Simulation summary

According to r²SCAN+rVV10, the (010) orthorhombic MgAlSbTe surface (Pmn21) has a surface energy per unit area of 0.44 J m-2.